Computed values

FeNiB<sub>2</sub> (No. 11), +0.8% [001] uniaxial strain; PBEsol; longest Fe–X distance (X = first-shell neighbor): 2.129 Å; mean strain normal to the load axis: -0.300 %
VBi2FeO6 (C2/c); PBE+U; calculated k-mesh bandgap (can be wider than the actual bandgap, values under 0.1 eV given as 0): 1.29 eV